DFT (r2SCAN) predicts that S substituting for Si at the coincidence interface of tetragonal MoSi2(110) with N-terminated WC-type TaN(0001) (one solute atom per 0.71 nm², matched at 4:9 surface cells, rotated by 0.1°, TaN strained by 2.8% and 2.5%) (remark: not checked against measurements; an idealized interface, with no sites tried inside the TaN) has an impurity segregation energy at the most favourable site with respect to a substitutional lattice site in bulk MoSi2 (negative = exothermic) of -1.37 eV.